{"formula": "RbSbBF₇", "sg": "No. 198", "case": "gap: HSE06, wavelength: 193, thickness: 500", "xc": "r²SCAN with independent particles and HSE06's gap, at 193 nm", "refractive index n at 193 nm (below the direct band gap)": 1.67, "optical birefringence at λ = 193 nm (provided ħω is below the direct bandgap)": 0.000}